Compound & Space group & Case & Theory & Remark & Result \\
\hline
Si–H cleavage reaction of SiH(OH)$_2$-H with OH⁻ in water & - & 3 extra explicit H2O, [etchant] = 1 M, associative pathway & DLPNO-CCSD(T)/CBS//B3LYP-D4 plus ωB97M-V/SMD solvation & this method missed its lab check & Gibbs energy barrier at 25 °C (largest rise from the reactants or any minimum reached first) 49.9 kJ/mol; log10 of the Eyring rate per bond in s⁻¹ (25 °C, 1 mol/L of etchant) 4.0 \\
one hydrogen atom on free-standing monolayer hexagonal BN with a Stone–Wales defect & - & inequivalent top and bottom sides of the relaxed defect, top assigned to one of them by convention & RPBE-D3(0) on r2SCAN+rVV10 geometries & r2SCAN+rVV10 missed the one such barrier measured; the atom heals the defect; the atom probably desorbs more easily than it passes; partly strain, at r2SCAN+rVV10's lattice constant & barrier to pass through the sheet from where it lands (from above) 1.39 eV; barrier to pass through the sheet from where it lands (from below) 1.66 eV \\
amorphous gallium-zinc oxide (1:2 Ga:Zn) & - & Zn atom (bonded to 4 O; 3.61 Å from the defect) at an O vacancy holding two H (charge +2; as one H on metal and a hydroxyl; the missing O was bonded to 2 Ga and 1 Zn; nearest metals Ga at 1.9 Å, Ga at 1.9 Å, Ga at 2.9 Å, Zn at 3.0 Å and Zn at 3.3 Å) & HSE06 on r2SCAN geometries & such values missed their lab check; a learned potential made the glass & quadrupole coupling C_Q of ⁶⁷Zn 19.3 MHz \\
amorphous mixed oxide of indium, gallium and zinc in the atomic proportions 1:3:6 & - & Zn atom (neighbours O at 1.92, 2.09 and 2.15 Å; H at 1.62 Å; nearest metal Ga at 2.85 Å; 1.62 Å from the defect) at an O vacancy holding one H (charge -1; as H on metal; the missing O was bonded to 3 In and 1 Zn; nearest metals In at 2.1 Å, Zn at 2.3 Å, In at 2.4 Å, In at 2.4 Å and In at 3.1 Å) & HSE06 on r2SCAN geometries & such values missed their lab check; a learned potential made the glass; it may ionize in a larger cell; metals trap two of the electrons, and in HSE06 such forms are almost never as stable as charge +1 & quadrupole coupling C_Q of ⁶⁷Zn 43.9 MHz; field-gradient asymmetry η 0.74 \\
wurtzite gallium mononitride & P6$_3$mc & Be–Be defect pair ($\mathrm{Be_{Ga}}$–$\mathrm{Be_{i}}$), charge +1, Cs symmetry, local vibrational mode: the 10th highest of 10, shared by the defect's Be and Be, in a phonon gap & r²SCAN & - & share of the mode's kinetic energy (on the defect's Be with the longer distance to its nearest N) 0.34; share of the mode's kinetic energy (on the defect's Be with the shorter distance to its nearest N) 0.29; share of the mode's kinetic energy (on a Ga 2.41 Å from the defect's Be, the higher in share of 2 such) 0.05; share of the mode's kinetic energy (on an N 1.77 Å from the defect's Be, the higher in share of 2 such) 0.04; share of the mode's kinetic energy (on a Ga 2.41 Å from the defect's Be, the lower in share of 2 such) 0.04; share of the mode's kinetic energy (on an N 1.77 Å from the defect's Be, the lower in share of 2 such) 0.04 \\
monoclinic ZrO$_2$ (space group P21/c) in which aluminum substitutes for 6.25% of the cations, filling one by one consecutive cation layers normal to b of the polar phase, and 1.56% of the oxygen sites are left empty to compensate & - & relaxed lattice, Zr$_{30}$Al$_2$O$_{63}$ simulation cell & HSE06 on r2SCAN+rVV10 geometries & not checked against measurements & energy relative to the polar Pca21 phase -58.3 meV per formula unit \\
pristine Pt(111) surface & - & reaction NMe2* → NMe* + CH3* (ligand's decomposition on a metal; following HNMe2 → NMe2* + H), cell cross-section 1.07 nm² parallel to the surface & transition-state theory on rev-vdW-DF2//r2SCAN+rVV10 & not checked against measurements; its electronic state is in doubt & log10 of the rate constant of crossing the barrier in s⁻¹ (from the start of the path, 100 °C) -8.8; log10 of the rate constant of crossing the barrier in s⁻¹ (from the start of the path, 200 °C) -4.1; log10 of the rate constant of crossing the barrier in s⁻¹ (from the start of the path, 300 °C) -1.0; log10 of the rate constant of crossing the barrier in s⁻¹ (from the start of the path, 400 °C) 1.2 \\
titanium(IV) carbide & Fm$\bar{3}$m & decohesion between adjacent (211) planes, asymmetric termination, C outermost on one face and Ti on the other, the cut running through one atomic plane and dividing its atoms & r²SCAN & not checked against measurements; may depend on the slab's thickness; r2SCAN probably overstates the clean faces' magnetism; the clean faces are a reconstruction, which may need heat to form & relaxed work of separation (both faces together, in the 1×1 cell) 6.46 J/m² \\
amorphous InGaZnO$_4$ quenched at 3 K/ps & - & O atom (neighbours Ga at 1.90 Å (which has 4 O), Ga at 2.02 Å (5 O), In at 2.03 Å (4 O), Zn at 2.36 Å (5 O)), quenched sample no. 5, free of defects, convolved with a 1 eV broadening function, energies calibrated on the observed peak of ZnO & r2SCAN with a full core hole & such values missed their lab check; a learned potential made the glass & onset of the O K-edge absorption (where the cross-section reaches 0.25 Mb) 531.37 eV; centroid of the O K-edge absorption (over 528 to 548 eV) 538.70 eV; peak energy of the O K-edge absorption (1st of 2 peaks) 535.5 eV; peak energy of the O K-edge absorption (2nd of 2 peaks) 543.0 eV \\
amorphous indium-gallium oxide (1:1 In:Ga) & - & O atom (bonded to 3 In; 3.36 Å from the defect) at interstitial H (charge +1; as a hydroxyl; nearest metals Ga at 2.4 Å, Ga at 2.7 Å, In at 2.8 Å, In at 2.8 Å and In at 2.8 Å) & HSE06 on r2SCAN geometries & such values missed their lab check; a learned potential made the glass & quadrupole coupling C_Q of ¹⁷O 5.40 MHz \\
initially adsorbate-free W(110) slab with H added at an areal density of 4.7 nm⁻² & - & recoil ejection of W from the surface, one trajectory following a 11.54 eV push of W directly away from the surface along its normal, 10 W-W and 2 W-H bonds holding it, 1.11 Å beneath the uppermost atom, 0.85 nm² cell at 0 K & r2SCAN molecular dynamics & - & gain in potential energy (at 161.42 fs) 9.86 eV; gain in potential energy (at 210.32 fs) 10.10 eV; gain in potential energy (at 271.33 fs) 10.26 eV \\
reaction Ir(cod)(Cp)* → Ir(cyclo[CCHCHCHCH])(cod)* + H* on Ir(111) precovered with 1.2 (Cp) per nm² & - & 1.61 nm² cell, cod: 1,5-cyclooctadiene & harmonic transition-state theory on r2SCAN+rVV10//rev-vdW-DF2 & the same calculation in rev-vdW-DF2 missed its lab check on clean surfaces' barriers; may be too fast, as any rise to the separated fragments isn't counted & log10 of the forward rate constant in s⁻¹ (200 °C) 12.1; log10 of the forward rate constant in s⁻¹ (300 °C) 12.2; log10 of the forward rate constant in s⁻¹ (400 °C) 12.3 \\